{"formula": "CaBi₂", "sg": "Cmcm, no. 63", "xc": "DFT-PBEsol", "DOS near EF (about ±0.2 eV) [states/eV per atom]": 0.379}
{"formula": "FeB4", "sg": "Pnnm", "case": "(010) surface, 5.3 Å film", "xc": "r2SCAN+rVV10", "remark": "doubtful", "DOS near EF (about ±0.2 eV) [states/eV per atom]": 0.437}
{"formula": "SrSnP(100) surface", "sg": "P4/nmm, no. 129", "case": "film thickness 6.5 Å", "xc": "DFT (LDA)", "DOS near EF (about ±0.2 eV) [states/eV per atom]": 0.243}
{"formula": "WPb₂(0001) surface", "sg": "P6₂22, no. 180", "case": "film thickness 7.6 Å", "xc": "DFT-PBE", "DOS near EF (about ±0.2 eV) [states/eV per atom]": 1.334}
{"formula": "CaCd₃(111) surface", "sg": "Pm3̄m, no. 221", "case": "film thickness 5.3 Å", "xc": "revPBE", "remark": "doubtful", "DOS near EF (about ±0.2 eV) [states/eV per atom]": 0.637}
{"formula": "dhcp cobalt(0001) surface", "case": "film thickness 6.0 Å", "xc": "DFT-PBEsol", "DOS near EF (about ±0.2 eV) [states/eV per atom]": 1.176, "spin polarisation near the Fermi level [%]": -73.76, "largest on-site spin moment [μ_B]": 1.651}
{"formula": "AlCu", "sg": "P6̄m2, no. 187", "xc": "DFT (LDA)", "DOS near EF (about ±0.2 eV) [states/eV per atom]": 0.219, "average band velocity magnitude at EF [10⁵ m/s]": 8.216}
{"formula": "FePdNi(010) surface", "sg": "Imm2, no. 44", "case": "film thickness 7.0 Å", "xc": "DFT-PBEsol", "DOS near EF (about ±0.2 eV) [states/eV per atom]": 1.161, "spin polarisation near the Fermi level [%]": -72.03, "largest on-site spin moment [μ_B]": 3.039}